Task: estimate the optB86b-vdW on r²SCAN geometries result for Al replacing Ta (Al_Ta) in Ta₄N₅ (I4/m) (remark: not checked against measurements).
Answer: heat of solution of aluminum (references: bulk Al and bulk Ta) 0.54 eV

Task: estimate the r²SCAN on r²SCAN+rVV10 geometries result for one HF molecule in PSG with a 1:8 P:Si atomic ratio (modeled as Si₃₂P₄O₇₄) (at one cell's lowest site, centred 2.25 Å from the nearest atom of the undisturbed glass, closest contact H to O 1.48 Å) (remark: not checked against measurements; the glass is a bond-switching model).
Answer: dissolution energy (referenced to the free gas, negative if favorable) -0.65 eV

Task: estimate the PBEsol on r²SCAN geometries result for Mn replacing Cu (Mn_Cu) in CuAl₂ (I4/mcm) (remark: not checked against measurements).
Answer: heat of solution of manganese (references: bulk Mn and bulk Cu) 0.39 eV

Q: What does rev-vdW-DF2 on r²SCAN+rVV10 geometries give for one Cl2 molecule in porous organosilicate glass (SiCOH) with two methyl groups to three Si (modelled as Si27C18O45H54) (at one cell's lowest site, centred 2.94 Å from the nearest atom of the undisturbed glass, closest contact Cl to O 2.80 Å) (remark: not checked against measurements; the glass is a bond-switching model; for the intact gas, which may also react with the glass)?
A: The dissolution energy (referenced to the free gas, negative if favorable) is -0.42 eV.

Task: estimate the PBEsol on rescaled r²SCAN geometries result for fluorine trapped by the titanium vacancy in TiSi (Pnma) (F next to 3 Ti and 3 Si, including the vacancy's formation, F taken from HF with release of H2, removed Ti referred to the pure element) (remark: not checked against measurements).
Answer: E_sol (no ZPE) 4.37 eV and heat of solution with the ZPE correction calculated in r2SCAN 4.30 eV

Q: What does r²SCAN+rVV10 on r²SCAN geometries give for an extra La atom in amorphous InGaZnO4 (charge +3, Fermi level at mid-gap, mean over cells' lowest sites) (remark: not checked against measurements; a learned potential made the glass)?
A: The E_sol (ref. bulk La) is -8.48 eV and the solution energy relative to an isolated La atom is -12.70 eV.

Q: What does rev-vdW-DF2 on r²SCAN+rVV10 geometries give for one H2 molecule in amorphous Si2N2O (at one cell's lowest site, centred 2.44 Å from the nearest atom of the undisturbed glass, closest contact H to O 2.21 Å) (remark: not checked against measurements; a learned potential made the glass)?
A: The dissolution energy (referenced to the free gas, negative if favorable) is 0.03 eV.

Task: estimate the optB86b-vdW on r²SCAN geometries result for Mn on N's site in WN (Pm-3m) (rich limits set by the pure elements or spontaneous vacancies, ignoring other compounds) (remark: not checked against measurements).
Answer: defect formation energy of dissolved Mn, W-rich chemical potentials, bulk Mn reference 0.68 eV and defect formation energy of dissolved Mn, N-rich chemical potentials, bulk Mn reference 1.77 eV

Task: estimate the r²SCAN on r²SCAN+rVV10 geometries result for one HCl molecule in H₁₂Si₁₀₈ model of a-Si:H with 10% H (at one cell's lowest site, centred 2.78 Å from the nearest atom of the undisturbed glass, closest contact H to Si 2.07 Å) (remark: not checked against measurements; a learned potential made the glass; for the intact gas, which may also react with the glass).
Answer: dissolution energy (referenced to the free gas, negative if favorable) 0.63 eV

Task: estimate the DFT-r2SCAN result for boron trapped by the aluminum vacancy in OsAl (Pm-3m) (B next to 8 Os and 6 Al, including the vacancy's formation, B taken from B2H6 with release of H2, removed Al referred to the pure element) (remark: not checked against measurements).
Answer: E_sol (no ZPE) 2.33 eV and ZPE-corrected solution energy 1.92 eV

Task: estimate the PBEsol on r²SCAN geometries result for an extra ruthenium atom in amorphous SiO₂ with an OH content of one group per six Si atoms (charge +2, Fermi level at mid-gap, mean over cells' lowest sites) (remark: not checked against measurements; the glass is a bond-switching model).
Answer: E_sol (ref. bulk Ru) 6.68 eV and solution energy relative to an isolated Ru atom -1.09 eV

Task: estimate the r²SCAN+rVV10 on r²SCAN geometries result for an extra Al atom in organosilicate glass (SiCOH) with one methyl group to three Si (charge +2, Fermi level at mid-gap, mean over cells' lowest sites) (remark: not checked against measurements; the glass is a bond-switching model).
Answer: E_sol (ref. bulk Al) 3.03 eV and solution energy relative to an isolated Al atom -0.71 eV